We ran PBEsol on PbSnHg2Cu4Se8 (Imm2) and found that its DOS within ~0.4 eV of EF is 0.398 states/eV per atom and its mixing energy relative to Cu2HgSnSe4 and Cu2HgPbSe4 in the Amm2 structure is -1.714 meV per atom.
We ran PBEsol on Al8NiCoRh6 (I4/mmm) and found that its reflectivity at 589 nm is 47.70 %, its optical constant k at λ = 589 nm is 2.641, its index of refraction at 193 nm is 2.198 and its optical constant k at λ = 193 nm is 1.826.